DFT results

* C₄Se₆ in P2₁/c, at 4 GPa: PBE0 calculated smallest direct gap 2.244 eV